Simulation summary

2×1 reconstruction of Ge(100) with one H at each end of every dimer, ordered monolayer of the alkene C10H20 (Ge-H* + R-CH=CH2 → Ge-CH2CH2R*, R = octyl), coverage 3.13 molecules nm⁻², 1 per surface cell
functional: BEEF-vdW on rev-vdW-DF2 geometries
remark: this kind of calculation missed its lab check; such changes were mostly too negative
coating-induced work function change Δφ from the vacuum level shift under flat-band conditions: -0.69 eV

amorphous mixed oxide of indium, gallium and zinc in the atomic proportions 2:2:1, In atom (bonded to 5 O and 1 H; to 5 O without the defect; 2.02 Å from the defect) at interstitial H (charge -1; as H on metal; nearest metals Ga at 1.8 Å, In at 2.0 Å, In at 2.7 Å, In at 3.0 Å and Ga at 3.0 Å)
functional: DFT-r2SCAN
remark: not checked against measurements; a learned potential made the glass; usually not the lowest form at this charge; without the cell's charged background, about 0.2 eV higher per unit of positive charge; with the core hole its sign may differ
In 1s BE shift (initial state only) vs. mean In BE of the defect-free film: 0.03 eV
ΔE_B(In 1s, initial state) with respect to the same site in the defect-free cell: -0.19 eV